compound; case; functional; remark; result
amorphous InGaZnO₄ with a surface OH density of 6.9 nm⁻²; Ga atom (bonded to 3 N, and to O of the surface) of intact adsorbed Ga(NMe2)3, adsorbed at an areal density of 0.86/nm²; HSE06 ΔSCF on r2SCAN+rVV10 geometries; "its lab check passed, but had no case like this; one small patch, and a learned potential made the glass; the surface is metastable, as it has a lower form; a bond of the surface opens"; core-level Ga 2p3/2 binding-energy shift (relative to the substrate's own line) 0.22 eV
amorphous In-Zn-O with In:Zn = 5:1; "O atom (neighbours Zn at 1.92 Å (which has 4 O), In at 2.05 Å (5 O), In at 2.12 Å (5 O); 2.47 Å from the defect) at an O vacancy (charge +2; the missing O was bonded to 3 In; nearest metals In at 2.2 Å, In at 2.4 Å, In at 2.7 Å, Zn at 2.9 Å and In at 3.4 Å), spectrum broadened by 1 eV, photon energies calibrated using the experimental ZnO peak"; r2SCAN with a full core hole; "such values missed their lab check; a learned potential made the glass"; "onset of the O K-edge absorption (where the cross-section reaches 0.25 Mb) 531.06 eV; centroid of the O K-edge absorption (over 528 to 548 eV) 538.47 eV; peak energy of the O K-edge absorption (1st of 3 peaks) 534.0 eV; peak energy of the O K-edge absorption (2nd of 3 peaks) 542.3 eV; peak energy of the O K-edge absorption (3rd of 3 peaks) 544.6 eV"